First-principles data

Within PET-OMat-S (machine-learned potential), the (001) surface of Ta2NbC3 [Immm] (14.2 Å slab) is found to have a surface energy of 2.91 J/m^2. Within r²SCAN, S(Sb) in KCdSb [P4/nmm] (sublattice concentration 1/8) is found to have a substitutional energy of -0.44 eV.